First-principles data

(100) surface of Si₀.₅Ge₀.₅ whose dimers each carry OH on silicon and H on germanium, on alternate sides of the row, etch step (*Ge)2(*GeH)Si(OH) + HF(g) + HF(g) → (*Ge)(*GeH)SiF(OH) + *GeH + HF(g) (HF breaking the Si-Ge back bond, with a second HF as the proton's relay), fourfold-coordinated Si, initially 1.66 Å from O and 2.39/2.39/2.46 Å from its Ge neighbors, 2.39 Å bond dissociates, 1.22 nm² simulation cell by r2SCAN+rVV10 (remark: one random arrangement of the alloy) -> ZPE correction to the activation energy from the adsorbed state -0.18 eV, zero-point energy difference, transition state minus isolated reactants 0.00 eV, zero-point energy correction to the co-adsorption energy of the two reactant molecules 0.17 eV, ΔZPE of reaction (isolated reactants to isolated products) 0.03 eV